Calculated properties

With DFT (LDA), we obtain for monolayer SiGeSeTe in the SnS structure (Si, Te above, Ge, Se below) (high-symmetry nonpolar form, at the FE lattice parameters) (remark: not checked against measurements; the gap closes, so it's sensitive to the k-mesh) an E − E<sub>polar</sub> of 30.37 meV per 4-atom cell.

With DFT (LDA), we obtain for a monolayer of SnS-type SiGeS<sub>2</sub> whose upper sublayer holds Si and S and whose lower sublayer holds Ge and S (in a form with the cell's two metals shifted opposite ways, on the polar form's lattice) (remark: not checked against measurements; the gap closes away from the polar form, so it's sensitive to the k-mesh) an E − E<sub>polar</sub> of 278.99 meV per 4-atom cell.

With DFT-PBEsol, we obtain for SnS-type monolayer SnS (at +4% strain along the zigzag axis with the other axis held, in a form that is relaxed from a start with the two planes slid opposite ways, and the metals close together between the chalcogens, on the polar form's lattice) (remark: not checked against measurements; the polar form is unstable) an E − E<sub>polar</sub> of 456.60 meV per 4-atom cell.

Calculations on monolayer SnSiSSe in the SnS structure (Si, Se above, Sn, S below) (with the off-centring along the diagonal, lattice relaxed independently) with DFT (LDA) (remark: not checked against measurements) yield an E − E<sub>polar</sub> of 12.63 meV per 4-atom cell.

Calculations on a monolayer of SnS-type PbGeTe<sub>2</sub> whose upper sublayer holds Ge and Te and whose lower sublayer holds Pb and Te (lowest of a structure search in a 2×2 supercell, clamped to the polar lattice, symmetry P1) with r2SCAN+rVV10 (remark: not checked against measurements; only roughly relaxed, and may have returned to the polar or another known form) yield an E − E<sub>polar</sub> of -6.00 meV per 4-atom cell, an unsigned electrostatic potential step across it of 0.66 V and a thickness between the outermost atomic planes of 3.07 angstrom.